Computed values

WC run on CsRbZnTe (F-43m, cubic) finished: atomic volume = 37 Å³/atom
rVV10 run on HfSnSe2Te2 (P-3m1), -3.6% uniaxial strain along [0001] finished: atomic volume = 29 Å³/atom